compound; space group; method; result
Fe1 K1 Ni1 O8 P2; P2₁/c, #14; HSE06; computed band gap 3.65 eV
Li3TlCl6; R3; r²SCAN; "field gradient Vzz (Tl) 1.49 ×10²¹ V/m²; field gradient's asymmetry (Tl) 0.00"
Hf1 Mg2 N6 Ta3; C2/m, #12; r²SCAN; "electrons per atom (filled shells, Hf 5d) 2.3; band centre from the Fermi level (filled shells, Hf 5d) -4.98 eV; electrons per atom (filled shells, Ta 5d) 3.2; band centre from the Fermi level (filled shells, Ta 5d) -4.37 eV; electrons per atom (filled shells, N 2p) 4.4; band centre from the Fermi level (filled shells, N 2p) -5.33 eV"
2H-LaBr2; P63/mmc; r²SCAN+rVV10; "mean Bader basin volume (La) 26.6 Å³; mean Bader basin volume (Br) 36.9 Å³"